DFT results

Compound, Space group, Case, Method, Total spin magnetic moment of the cell [μ_B], Maximum spin magnetic moment on a single atom [μ_B]
LiMgFeO3, C2, "Co substituting for Fe, 1 in 8", r²SCAN+rVV10, 1, 3.995
chalcopyrite CdGeAs2, I-42d, "Fe substituting for Cd, 1 in 8", r2SCAN meta-GGA, 3.999, 3.303